Computed values

SmRhZn in Pnma, #62 by r²SCAN → field gradient Vzz (Rh) -8.12 ×10²¹ V/m², field gradient's asymmetry (Rh) 0.80, field gradient Vzz (Zn) -2.12 ×10²¹ V/m², field gradient's asymmetry (Zn) 0.53, quadrupole coupling size (Zn) 6.25 MHz, highest NQR line (Zn) 1.79 MHz
ThCr2Si2-type BaRh2As2 in I4/mmm, #139 by r²SCAN → field gradient Vzz (Ba) -8.08 ×10²¹ V/m², field gradient's asymmetry (Ba) 0.00, quadrupole coupling size (Ba) 46.1 MHz, highest NQR line (Ba) 23.0 MHz, field gradient Vzz (Rh) 0.19 ×10²¹ V/m², field gradient's asymmetry (Rh) 0.00
Dy5Tl3 in P63/mcm by r²SCAN → field gradient Vzz (Tl) 39.5 ×10²¹ V/m², field gradient's asymmetry (Tl) 0.08
InSnTe2 in R-3m, #166 by r2SCAN+rVV10 → field gradient Vzz (Te) 0.86 ×10²¹ V/m², field gradient's asymmetry (Te) 0.00